Simulation summary

Crystal; Space group; Theory; Remark; E − E(Pmm2 order, 75% unlike pairs) [meV per atom]
monoclinic La2Y2PtCu3; Cm; r²SCAN+SOC; doubtful: it includes the strain energy of another functional's geometry; -2.064